{"formula": "Cl-loss channel forming Mo(CO)2⁻ in DEA to gaseous MoCl(CO)2", "xc": "CCSD(T)//ωB97X-D3(BJ)", "remark": "not checked against measurements; a ground state's spin is unsure", "minimum energy thermochemically required for the reaction at 0 K [eV]": 2.84}
{"formula": "the gas-phase dissociative electron attachment e⁻ + FeCp(SiH3)(CO)2 → FeCp(CO)2⁻ + SiH3", "xc": "PBE0-D3(BJ)//ωB97X-D3(BJ)", "remark": "not checked against measurements", "minimum energy thermochemically required for the reaction at 0 K [eV]": 1.28}
{"formula": "gas-phase dissociative ionization e⁻ + MoO(OMe) → MoO⁺ + OCH3 + 2 e⁻", "xc": "B2GP-PLYP-D3(BJ)//ωB97X-D3(BJ)", "remark": "not checked against measurements; a ground state's spin is unsure", "minimum energy thermochemically required for the reaction at 0 K [eV]": 12.03}
{"formula": "gas-phase dissociative ionization e⁻ + OsMe → Os + CH3⁺ + 2 e⁻", "xc": "CCSD(T)//ωB97X-D3(BJ)", "remark": "not checked against measurements", "minimum energy thermochemically required for the reaction at 0 K [eV]": 12.17}
{"formula": "gas-phase dissociative ionization e⁻ + MoCpMe2 → MoCpMe + CH3⁺ + 2 e⁻", "xc": "PBE0-D3(BJ)//ωB97X-D3(BJ)", "remark": "not checked against measurements; a ground state's spin is unsure", "minimum energy thermochemically required for the reaction at 0 K [eV]": 12.32}
{"formula": "gas-phase ion-pair formation e⁻ + Nb(NtBu)F2 → Nb(NtBu)F⁺ + F⁻ + e⁻", "xc": "ωB97M-V//ωB97X-D3(BJ)", "remark": "not checked against measurements", "minimum energy thermochemically required for the reaction at 0 K [eV]": 9.93}
{"formula": "the gas-phase dissociative ionization e⁻ + CF2ClI → CF2I + Cl⁺ + 2 e⁻", "xc": "B2GP-PLYP-D3(BJ)//ωB97X-D3(BJ)", "remark": "this method's mean absolute error is over its lab check's limit", "minimum energy thermochemically required for the reaction at 0 K [eV]": 16.15}
{"formula": "gas-phase EI fragmentation RuH2(CO)2 + e⁻ → [RuH2(CO)]⁺ (rearrangement ion) + CO + 2e⁻", "xc": "r²SCAN-D4//ωB97X-D3(BJ)", "remark": "not checked against measurements; a ground state's spin is unsure", "minimum energy thermochemically required for the reaction at 0 K [eV]": 10.25}